sX-LDA gives As5B6Sb in Pm, no. 6 (ε_biax = -3% in the (100) plane) a calculated VBM–CBM gap of 0.79 eV.
DFT-r2SCAN predicts that Ag2Au7In2 in C2/m, no. 12 ([001] axis strained uniaxially by -0.5%) has a calculated VBM–CBM gap of 0.00 eV.